Simulation summary

formula	case	method	remark	⁷¹Ga QCC (C_Q) [MHz]
low-density non-crystalline InGaZnO4 (mass density 5.53 g/cm³)	Ga atom (bonded to 4 O; 3.70 Å from the defect) at interstitial H (charge -1; as H on metal; nearest metals Ga at 1.5 Å, Ga at 2.5 Å, Ga at 2.6 Å, Zn at 3.2 Å and Ga at 3.4 Å)	HSE06 on r²SCAN geometries	such values missed their lab check; a learned potential made the glass; usually not the lowest form at this charge; includes a lasting rearrangement of the glass	17.2